First-principles data

Calculations on HfCl₄* dissociation to HfCl₃* + Cl* over Si-terminated HfSi(210) (lattice constants b < c < a) with optB88-vdW//rev-vdW-DF2 (remark: this method puts whole depositions too far uphill) yield a ΔE of reaction with adsorbates at infinite separation of 0.05 eV.

Calculations on the gas-phase reaction SnMe3(NMe2) → SnMe3 + NMe2 with r²SCAN-D4//PBE0-D3(BJ) (remark: not checked against measurements) yield a DH_298 (bond dissociation enthalpy) of 236.7 kJ/mol.

Calculations on the initial uptake of HfCl4 after the inhibitor 3-hexyne (100 Pa; a full layer wherever it stays) on clean Cu(111) vs. amorphous TiO₂ with 4.1 OH/nm² (p_precursor = 10 Pa) with transition-state theory on r²SCAN+rVV10 (no better than guessing on published processes) (remark: this method missed its lab check on sticking probabilities; first steps on ideal surfaces, not a film's selectivity; one patch of a glass that a learned potential made; the limits are for a further step that takes 1 s or no time; this approach missed its lab check on selectivity; uptake on Cu(111) is rough; uptake on TiO2 is rough) yield a lower bound on the uptake rate on Cu(111) relative to that on TiO₂ at 250 °C, as log10 of -10.5, a lower bound on the uptake rate on Cu(111) relative to that on TiO₂ at 350 °C, as log10 of -11.3, an upper bound on log10 of the uptake-rate ratio, Cu(111) to TiO₂, at 250 °C of -0.1 and an upper bound on log10 of the uptake-rate ratio, Cu(111) to TiO₂, at 350 °C of -0.3.

Calculations on the reaction [C2H3O2]* + AlMe3 → Me* + [C2H3O2]AlMe2* (AlMe3 = trimethylaluminium) at a full inhibitor layer of acetic acid (bound by AcOH → C2H3O2* + ½ H2; 7.4 per nm²) on bare tungsten(110) (lateral cell area 1.48 nm², under 10 Pa of gas) with transition-state theory on optB88-vdW//r²SCAN+rVV10 (remark: not checked against measurements; from a constrained structure, not a true saddle; the top may be a constrained point on the way into the layer; with estimated vibrations) yield an Arrhenius parameter E_a for the rate constant from the adsorbed state at 250 °C of 2.91 eV, a common logarithm of the forward reaction rate coefficient (per second, from the adsorbed state) at 250 °C of -12.5, a log10 of the rate constant of the reverse reaction in s⁻¹ at 250 °C of 5.4 and a log10 of the site-normalized forward reaction rate in s⁻¹ at 250 °C, treating the reaction as irreversible of -15.3.

With optB88-vdW//rev-vdW-DF2, we obtain for Al/Sc-terminated Al₃Sc(111) with an adlayer of H atoms (supercell area of 1.16 nm²) (remark: not checked against measurements) an average formation energy per adsorbate with respect to H₂ gas, 23.2 adsorbates/nm² of 0.01 eV.

With HSE06, we obtain for carbon replacing oxygen in lead zirconate titanate 50/50 (Pb₂ZrTiO₆) (space group R3m, #160) (Wyckoff 9b, neighbors Zr ×1, Ti ×1, Pb ×1, avg. distance 2.19 Å) a distance between C and its nearest neighbor O in the +6 charge state of 1.27 Å, a C off-site displacement, q = +6 of 2.12 Å, a distance between C and its nearest neighbor O in the +4 charge state of 1.26 Å, a C off-site displacement, q = +4 of 1.27 Å, a distance between C and its nearest neighbor Ti in the -2 charge state of 1.97 Å and a C off-site displacement, q = -2 of 0.10 Å.

With HSE06 (partly with r²SCAN force constants) + T-matrix and Boltzmann transport, we obtain for arsenic replacing oxygen in sapphire (aluminium oxide) (q = -1, defect density 1×10²⁰ cm⁻³, without phonon-carrier scattering, orientational average) (remark: the same calculation in r2SCAN missed its lab check on dopants that give free carriers) a lattice thermal conductivity κ_L at room temperature in the mass-only approximation for defect scattering of 31.4 W m⁻¹ K⁻¹.

Calculations on tetrakis(dimethylamido)hafnium adsorbed on a full inhibitor layer of butylamine (bound by BuNH2 + OH* → C4H10N* + H2O; 4.2 per nm²) on amorphous HfO2 with 6.7 OH per nm² (1.19 nm² cell) with r²SCAN+rVV10 (remark: one patch of a glass that a learned potential made) yield a shortest distance from the molecule's N to an inhibitor's H of 2.50 Å, a z-position of the precursor Hf relative to the top heavy atom of the undisturbed layer of 1.4 Å and a total Bader charge of the adsorbed molecule of 0.02 e.

With HSE06, we obtain for a near-interfacial H_i defect in the Al₂O₃-on-4H-SiC(0001) structure (3.7 Å into the amorphous Al2O3 from interface 1, the Si face, (0001), of 4H-SiC against Al2O3, bonded to 1 O at charge +1, bonded to 2 Al at charge -1) (remark: one site in one model; this method missed its lab check) an isotropic part of the 1H hyperfine tensor at the atom with the largest spin, charge state 0 of 1349.9 MHz.

Calculations on the AbA BcB AbA BcB polytype of 4-layer MoS₂ (sites labeled bottom to top, uppercase for anions, external vertical field D/ε0, upward taken as positive, frozen geometry, potential in the vacuum above minus that below, external linear potential removed) with rev-vdW-DF2 (remark: not checked against measurements) yield a step in electrostatic potential at an applied E-field of -2 V nm⁻¹ of -4252.2 mV, a step in electrostatic potential at an applied E-field of -1 V nm⁻¹ of -2157.3 mV, a step in electrostatic potential at an applied E-field of -0.4 V nm⁻¹ of -900.8 mV, a step in electrostatic potential at an applied E-field of 0 V nm⁻¹ of -62.9 mV, a step in electrostatic potential at an applied E-field of 0.4 V nm⁻¹ of 774.8 mV and a step in electrostatic potential at an applied E-field of 1 V nm⁻¹ of 2031.4 mV.

Calculations on an In atom (bonded to 5 O; 2.35 Å from the defect) at interstitial H (charge +1; as a hydroxyl; nearest metals In at 2.3 Å, In at 2.6 Å, In at 2.7 Å, In at 2.7 Å and Ga at 3.0 Å) in amorphous In-Ga-Zn-O (In:Ga:Zn = 2:2:1) with LAK on r²SCAN geometries (remark: such values missed their lab check, which had only other elements; a learned potential made the glass; includes a lasting rearrangement of the glass) yield a ¹¹⁵In C_Q of 99 MHz.

With PBEsol + Kubo-Greenwood, we obtain for N lattice sites left vacant at random in hafnium(III) nitride (HfN) (space group Fm3̄m, #225) (6% of N sites, equivalent to 2.9 per 100 total lattice sites, no thermal vibrations, isotropic average) (remark: not checked against measurements) a residual electrical resistivity of 29.7 μΩ cm and a residual electrical resistivity normalized by defect concentration of 10 μΩ cm per % of sites.

With HSE06, we obtain for interstitial fluorine in indium gallium zinc oxide (InGaZnO₄) (space group P2/m, #10) (cation-ordered supercell, global-minimum configuration found per charge state) (remark: the supercell may bias an open shell's anisotropy; not checked against measurements) a change in defect formation energy at -1.5% volumetric strain under hydrostatic deformation, charge state 0 of 169 meV, a change in defect formation energy at +1.5% volumetric strain under hydrostatic deformation, charge state 0 of -170 meV, a strain-induced shift in formation energy under -2% in-plane biaxial strain on (001), charge state q = 0 of 356 meV, a strain-induced shift in formation energy under +2% in-plane biaxial strain on (001), charge state q = 0 of -327 meV, a formation energy relative to the unstrained crystal at -1% strain under [100] uniaxial stress, defect charge 0 of 45 meV and a formation energy relative to the unstrained crystal at +1% strain under [100] uniaxial stress, defect charge 0 of -44 meV.

With r²SCAN+rVV10//rev-vdW-DF2, we obtain for the bond-breaking step that turns adsorbed CH₂OH into adsorbed HCHO plus hydrogen adatom on Ni/Si-terminated NiSi(111) (remark: not checked against measurements) a ΔE of reaction with adsorbates at infinite separation of -1.16 eV.

With harmonic transition-state theory on RPBE//rev-vdW-DF2, we obtain for *Mo(NH₂)Cl₂ → *Mo(HCl)(NH)Cl on β-Mo₂N(001) (Mo/N termination) (remark: only an estimate, as no saddle converged) a log10 k_fwd (s⁻¹) at 200 °C of -7.9, a log10 k_fwd (s⁻¹) at 300 °C of -4.0, a log10 k_fwd (s⁻¹) at 400 °C of -1.3 and a log10 of the reverse rate constant in s⁻¹ at 300 °C of 7.0.

With r2SCAN, we obtain for the hydrogen-carbon pair (Hᵢ–Cᵢ) in c-elemental silicon (net magnetization 0 μB (q = +1), 1 μB (q = 0)) a mass-weighted displacement ΔQ between charge states +1 and 0 of 1.91 amu^½ Å and a maximum ionic displacement between the +1 and 0 charge states of 0.33 Å.

With r²SCAN+rVV10, we obtain for the reaction O-H* + Ru(tmm)(CO)3 → O-Ru(CO)3(tmm·H)* (Ru(tmm)(CO)3 = tricarbonyl(trimethylenemethane)ruthenium) at a full inhibitor layer of pivalic acid (bound by tBuCOOH + OH* → C5H9O2* + H2O; 2.8 per nm²) on a-SiO₂ with an OH site density of 4.1 sites/nm² (surface cell area 1.45 nm²) (remark: one patch of a glass that a learned potential made; the slab has a lower form) a Bader atomic charge of the O atom taking part in the reaction, at the transition state of -1.52 e, a Bader atomic charge of the H atom taking part in the reaction, at the transition state of 0.26 e, a Bader atomic charge of the Ru atom taking part in the reaction, at the transition state of 0.96 e and a Bader atomic charge of the C atom taking part in the reaction, at the transition state of -0.19 e.

With HSE06 on r²SCAN geometries, we obtain for an In atom (neighbours O at 2.05, 2.10, 2.11, 2.11 and 2.22 Å; nearest metal In at 3.16 Å; 4.99 Å from the defect) at an O vacancy (charge +1; the missing O was bonded to 2 In and 2 Ga; nearest metals Ga at 1.8 Å, Ga at 2.2 Å, In at 2.5 Å, In at 2.6 Å and In at 3.6 Å) in a-In-Ga-O (cation ratio In:Ga = 3:1) (remark: not checked against measurements; a learned potential made the glass; it may ionize in a larger cell; this method's Ga and In couplings were 30 to 70% too small in two measured radicals; the isotropic part lacks core polarization; this form is never the stable one in HSE06) an isotropic hyperfine parameter a for In-115 of 189 MHz, a smallest-magnitude principal value of the ¹¹⁵In hyperfine tensor of 186 MHz, a second-strongest principal hyperfine coupling to the indium-115 nucleus of 186 MHz and a principal ¹¹⁵In hyperfine coupling constant of greatest magnitude of 196 MHz.

With ωB97M-V//ωB97X-D3(BJ), we obtain for gaseous Te(SMe)2 (name: bis(methanethiolato)tellurium) a Te 5p contribution to the orbital occupied by the extra electron at the optimized anion geometry of 48 %, a S 3p contribution to the orbital occupied by the extra electron at the optimized anion geometry of 43 % and a √⟨r²⟩ of the excess-electron orbital at the anion's equilibrium structure of 2.4 Å.

Calculations on dissociative electron attachment to gas-phase Al(CF₃)Cl₂ forming CF₃⁻ and AlCl₂ with ωB97M-V//ωB97X-D3(BJ) (remark: not checked against measurements) yield a thermochemical reaction threshold ΔE(0 K) of 1.55 eV.

Calculations on the gas-phase reaction AlCl2(NC4H8) → AlCl2 + NC4H8 (NC4H8: pyrrolidino) with a collision-limit estimate on ωB97M(2)//PBE0-D3(BJ) (remark: not checked against measurements) yield a log10 k_∞ (s⁻¹), upper bound, 200 °C of -23.4, a log10 k_∞ (s⁻¹), upper bound, 300 °C of -15.8 and a log10 k_∞ (s⁻¹), upper bound, 400 °C of -10.5.

Calculations on near-interface oxygen vacancy in a-Al₂O₃/a-SiO₂ (4.4 Å deep in the a-Al₂O₃ layer measured from interface 1, bonded to 3 Al) with HSE06 (remark: one site in one model; one charge is only metastable; the glass itself may hold the carrier; this method missed its lab check) yield a thermodynamic transition level ε(0/-1) relative to the valence band maximum of amorphous Al₂O₃ of 5.45 eV, an E_CBM(a-Al₂O₃) − ε(0/-1) of -0.01 eV, a thermodynamic transition level ε(0/-1) relative to the valence band maximum of amorphous SiO₂ of 5.97 eV and an E_CBM(a-SiO₂) − ε(0/-1) of 1.50 eV.

Calculations on fluorine replacing oxygen in m-zirconium oxide (orientation average for 1×10²⁰ defects per cm³ of charge +1 on 3-coordinated O sites, excluding phonon scattering by free carriers) with r²SCAN + T-matrix and Boltzmann transport (remark: this method missed its lab check on dopants that give free carriers; the defect's scattering is probably a little low; the host's anharmonic force constants fit less well than usual) yield a LTC at room temperature with the defect modelled solely by changes in interatomic force constants of 10.5 W m⁻¹ K⁻¹.

Calculations on the vacancy-vacancy pair (V_N–V_Ga) in wurtzite gallium mononitride (net magnetization 2 μB (q = +2), 1 μB (q = +1)) with r2SCAN (remark: such values missed their lab check) yield an emission bandwidth at 0 K for electron capture by a center of charge +2 of 0.31 eV.

Calculations on an isolated [110] nanowire with a diameter of 0.49 nm, made of titanium(III) nitride (TiN) (space group Fm3̄m, #225) (6 atoms/cell, cell formula Ti₃N₃, 300 K, I ∥ wire axis) with RPBE on rescaled r²SCAN geometries (remark: not checked against measurements; very sensitive to the Fermi level) yield a Sharvin conductance at a Fermi-level offset of -0.2 eV of 1.08 G₀, a Sharvin conductance at a Fermi-level offset of -0.1 eV of 1.01 G₀, a Sharvin conductance at a Fermi-level offset of +0.1 eV of 2.18 G₀ and a Sharvin conductance at a Fermi-level offset of +0.2 eV of 2.85 G₀.

Calculations on As-doped oxide etching by H₃PO₄(aq) (cluster SiF₃-OAs(OH)₂, Si-O bond broken) (explicit solvation by 3 further H2O, 1 mol dm⁻³ etchant, by an associative mechanism) with ωB97M-V/SMD//B3LYP-D4 (remark: this method missed its lab check) yield an electronic energy of the reactant complex relative to the isolated reactants of -51.2 kJ/mol, a ΔE_elec of TS1 (Si-O formation) vs. separated reactants of -42.7 kJ/mol, an E_el(INT1, adduct) − E_el(separated reactants) of -61.6 kJ/mol, an electronic energy of transition state 2, where the silicon–oxygen bond forms, relative to infinitely separated reactants of -40.6 kJ/mol, a ΔE_el(separated reactants → adduct IM2) of -61.7 kJ/mol and a relative electronic energy of intermediate 3 (adduct, separated reactants as zero) of -65.9 kJ/mol.

Calculations on the reaction Zr-O + H2O → Zr-OH + H-O of one molecule with one Zr-O bond in non-crystalline Zr₂Al₂O₇ (for one 2.18 Å Zr–O bond chosen for its low-energy transition state, attacked Zr coordinated by 6 O, leaving O by 3 Zr, Zr–O–Zr angles 104° and 133° to that bond) with PBE0-D3(BJ) on r²SCAN+rVV10 geometries (remark: barely checked against measurements; a learned potential made the glass; other bonds change too; probably about 0.2 eV too low, to judge by coupled cluster on molecules; the search is unsure in glasses with a metal; the attacked bond doesn't fully break; a higher saddle may lie on the way) yield an E_TS (vs. free gas + empty glass) of -0.02 eV.

With r2SCAN, we obtain for a Hf atom (bonded to 6 O at 1.92 to 2.23 Å; 5.4 Å into the monoclinic HfO2(010) from the electrode's outer plane) in a stack of TiN(001)/m-HfO₂(010)/TiN(001) stack (remark: one small model of the interface; the stack has a lower, rebuilt form) a Hf Bader charge (ground state) of 2.69 e.

Calculations on an O vacancy near the interface of amorphous Al2O3 on amorphous InGaZn4O7 (1.9 Å into the amorphous Al2O3 from interface 1, at a site bonded to 4 Al) with TASK (remark: one site in one model; shallow levels aren't counted; a lower structure may be missing) yield a stable charge q between the valence and conduction band edges of a-InGaZn₄O₇ of 2 e.

With ωB97M-V/SMD//B3LYP-D4, we obtain for the Si–O bond-breaking reaction of the HF₂⁻ anion with the silylated oxide or low-κ film model cluster Si(CH₃)₃-OSi(OH)₃ in water (explicit solvation by 3 further H2O, 1 mol dm⁻³ etchant, by an associative mechanism) (remark: this method missed its lab check) a reactant-complex free energy at 25 °C, referenced to the free reactants of 10.5 kJ/mol, a Gibbs free energy change for forming the intermediate adduct from the separated reactants at 25 °C of 84.7 kJ/mol and a relative Gibbs energy of the post-reaction complex (25 °C, separated reactants as zero) of 14.6 kJ/mol.

With PBEsol on rescaled r²SCAN geometries, we obtain for interstitial hydrogen in ruthenium oxide (RuO₂) (space group P4₂/mnm, #136) (ground-state configuration, H adjacent to 1 O, H₂ gas as the H reservoir) (remark: not checked against measurements; run without spin, though r2SCAN would give the crystal moments) a solution energy E_sol excluding zero-point energy of -0.21 eV and a solution energy including r2SCAN zero-point energy of -0.01 eV.

With PBEsol, we obtain for Be-alloyed rock-salt MgO containing 4 Be in place of Mg per 16 formula units (one quasi-random cell, (001) film clamped to the lattice of VN, space group P1, pseudocubic axes a ≤ b) (remark: the same calculation in PBEsol on the r2SCAN+rVV10 structure missed its lab check) a clamped-ion permittivity ε_∞,a of 3.17, an ε_∞ along b of 3.18 and a high-frequency dielectric constant along c of 3.21.